First-principles data

BaLaTe2 (barium lanthanum telluride) [C2/m]; HSEsol; volume: 36.6 Å³ per atom
Ru-Au-Al compound Ru3AuAl4 [Pmmm]; DFT-PBEsol; volume: 13.6 Å³ per atom